Calculated properties

Formula	Symmetry	System	Theory	Result
CuGaSSe	I2₁2₁2₁, No. 24	-	SevenNet-0 (machine-learned potential)	mean atomic volume 21 Å3/atom
BiIr₂NbS₈	Pmn2₁, No. 31	ε_biax = +2% in the (001) plane, all other strains zero	PET-MAD-S 1.6+D3(BJ) (machine-learned potential)	energy difference ΔE with respect to the unstrained lattice 8.406 meV atom⁻¹; average in-plane stress (tensile positive) 3.159 GPa